{"compound": "α-germanium(II) selenide", "system": "aluminum incorporated on the germanium sublattice (Al_Ge)", "method": "hybrid DFT (HSE06)", "remark": "not checked against measurements", "highest stable charge q [e]": 1, "lowest stable net charge [e]": -1}
{"compound": "4H-SiC(0001), with one H on each top Si atom, after adsorbing 2.0 O per nm²", "system": "reaction O(g) → O(surface), 0.98 nm² cell", "method": "RPBE//r²SCAN+rVV10", "remark": "r2SCAN+rVV10 missed its lab check on metals; a rebuilt layer, which a real surface needn't reach; on the hexagonally stacked one of this polytype's two terraces", "mean differential reaction energy over the range from zero to this coverage [eV]": -5.91}
{"compound": "amorphous oxide with a metal composition of In:Ga:Zn = 1:1:2", "system": "O atom (neighbours Zn at 1.95 Å (which has 4 O), Zn at 1.99 Å (5 O), Zn at 2.06 Å (5 O), In at 2.16 Å (6 O)), non-defective cell, melt-quench realization 6", "method": "r²SCAN ΔSCF", "remark": "not checked against measurements; a learned potential made the glass", "O 1s core-level binding energy shift relative to the O average in the defect-free film [eV]": -0.42}
{"compound": "the aqueous equilibrium [B(OH)4]⁻ + C2H5NO2 ⇌ [B(C2H4NO2)(OH)3]⁻ + H2O", "system": "ligand, in any protonation state: glycinate", "method": "DLPNO-CCSD(T)/CBS//B3LYP-D4 plus ωB97M-V/SMD solvation with no outer waters", "remark": "not checked against measurements, and ωB97M-V/SMD's mean absolute error on binding constants is 8.1 log units", "logarithmic equilibrium constant log K at 25 °C": 0.8}
{"compound": "amorphous oxide with a metal composition of In:Ga:Zn = 3:1:2", "system": "Zn atom (bonded to 4 O; to 5 O without the defect; 1.99 Å from the defect) at an O vacancy (charge 0; the missing O was bonded to 1 In and 3 Zn; nearest metals In at 1.7 Å, Zn at 2.0 Å, Zn at 2.3 Å, Zn at 2.5 Å and Zn at 3.4 Å)", "method": "LAK on r²SCAN geometries", "remark": "such values missed their lab check; a learned potential made the glass; it may ionize in a larger cell", "⁶⁷Zn quadrupole coupling C_Q (eQV_zz/h) [MHz]": 12.7}
{"compound": "amorphous In-Ga-Zn oxide (In:Ga:Zn = 1:3:2)", "system": "O atom (bonded to 1 In, 1 Ga and 1 Zn at 1.80 to 2.11 Å), defect-free, quenched sample 4", "method": "HSE06 on r²SCAN geometries", "remark": "such values missed their lab check; a learned potential made the glass", "NQCC C_Q for ¹⁷O [MHz]": 5.28}
{"compound": "Si₄₄N₆₂H₂₆ model of a-SiN:H with 20% hydrogen content", "system": "one NO molecule", "method": "r²SCAN on r²SCAN+rVV10 geometries", "remark": "not checked against measurements; the glass is a bond-switching model; the search can miss sites where the gas takes an electron or reacts; in some cells a lower site may be missing", "solution energy at the most stable site (relative to the free gas, negative if bound, median of 5 cells) [eV]": 0.13}
{"compound": "gas-phase dissociation FeMe2⁺ → FeMe + CH3⁺", "method": "ωB97M-V//ωB97X-D3(BJ)", "remark": "not checked against measurements", "ΔE_diss(0 K) [eV]": 4.32}
{"compound": "wurtzite-structure Al₀.₇₅Sc₀.₂₅N with 16.7% of its cation sites occupied by Ga", "system": "(0001) film, biaxial strain ε = +1%, one Al₂₈Sc₁₂Ga₈N₄₈ quasirandom cell, no domain walls", "method": "r²SCAN+rVV10", "remark": "not checked against measurements", "piezoelectric tensor element e33 [C/m2]": 2.31, "piezoelectric tensor element e31 [C/m2]": -0.64, "piezoelectric tensor element e15 [C/m2]": -0.21, "effective thin-film piezoelectric coefficient e31,f [C/m2]": -1.85}
{"compound": "clean Mo(110) surface", "system": "reaction Mo(CO)6 → Mo(CO)5* + CO*, 1.12 nm² periodic slab, gas held at 10 Pa", "method": "transition-state theory on r²SCAN+rVV10", "remark": "this method missed its lab check on sticking probabilities; a higher saddle may lie on the way; the adsorbed molecule has a nearly broken bond", "activation energy for reaction out of the adsorbed state from the Arrhenius equation at 250 °C [eV]": 0.03, "log10 of the pre-exponential factor for the reaction from the adsorbed state in s⁻¹ at 250 °C": 12.5, "log10 of the forward rate constant from the adsorbed state (s⁻¹) at 250 °C": 12.2}
{"compound": "an O vacancy in a stack of amorphous Al2O3 between TaN(001) electrodes with 4.8 more O per nm²", "system": "5.7 Å from the electrode's outer plane at interface 2, in the amorphous Al2O3, at a site bonded to 3 Al, 8.0×10¹³ per cm²", "method": "hybrid DFT (HSE06)", "remark": "one site in one model; includes a wider rearrangement of the stack; not checked against measurements", "E_f at the electrode's EF (O₂ molecule reference) [eV]": 6.49, "gettering energy of this site's O into interior interstitial sites of the electrode (negative = favorable) [eV]": 6.01, "reaction energy for moving this site's oxygen atom to the nearer interface (negative = exothermic) [eV]": 3.68}
{"compound": "the gas-phase addition WOF4 + NH3 → W(NH2)(OH)F4", "method": "ωB97X-D3(BJ)", "H···N separation in the product after cleavage of this bond [Å]": 3.74, "residual H···N Mayer bond order in the product after cleavage of that bond": 0.00, "length of the new tungsten–nitrogen bond in the reaction product [Å]": 1.93, "W–N Mayer bond order in the product (new bond)": 1.33, "length of the new hydrogen–oxygen bond in the reaction product [Å]": 0.97, "H–O Mayer bond order in the product (new bond)": 0.93}
{"compound": "dissociative (e,2e) reaction of gas-phase CF₃CF₂CH₃ leading to atomic H and rearranged CF₃CF₂CH₂⁺", "system": "parent molecule: 1,1,1,2,2-pentafluoropropane", "method": "PBE0-D3(BJ)//ωB97X-D3(BJ)", "0 K thermochemical threshold energy [eV]": 12.40}
{"compound": "otherwise H-saturated Ge(110)", "system": "reaction PH2C(CH3)3(g) → PHC(CH3)3* + H* (dissociative adsorption) at two bonded surface atoms (bare Ge and bare Ge), surface supercell of 1.36 nm²", "method": "RPBE//r²SCAN+rVV10", "remark": "r2SCAN+rVV10 missed its lab check on barriers", "surface reaction barrier from the adsorbed reactant, E_act [eV]": 0.94, "relative energy of the transition state (zero = separated reactants) [eV]": 0.69, "barrier for the reverse reaction [eV]": 0.93}
{"compound": "Cl/Si(100)-(2×1) (1 ML, one Cl per dimer atom)", "system": "C atom (in C2H5; bonded to 2 H and C, and to Si of the surface) of reacted GaEt3 (split into C4H10ClGa (with Cl from the slab, with no bond to the surface) and C2H5 (on Si)), areal coverage of 0.85 per square nanometer", "method": "r²SCAN ΔSCF on r²SCAN+rVV10 geometries", "remark": "not checked against measurements; other products may be lower", "core-level C 1s binding-energy shift (relative to C bonded to 2 H, C and Ga in gaseous GaEt3) [eV]": -0.31, "initial-state part of the C 1s shift (relative to C bonded to 2 H, C and Ga in gaseous GaEt3) [eV]": 1.35, "final-state (screening) part of the C 1s shift (relative to C bonded to 2 H, C and Ga in gaseous GaEt3) [eV]": -1.66}
{"compound": "cleavage of the Ge–Te bond by HF in water for the GeH₂(OH)-TeGeH₃ cluster model of GeTe", "system": "3 extra explicit H2O, [etchant] = 1 M, associative pathway", "method": "ωB97M-V/SMD//B3LYP-D4", "remark": "this method missed its lab check", "largest free energy barrier at 25 °C measured from the reactants or any preceding minimum [kJ mol⁻¹]": 63.6, "decadic logarithm of the Eyring–Polanyi rate per bond in s⁻¹ at 25 °C with etchant at 1 mol dm⁻³": 1.7, "log10 k_Eyring (second order, per bond, k in L mol⁻¹ s⁻¹, dilute limit, 25 °C)": 1.7}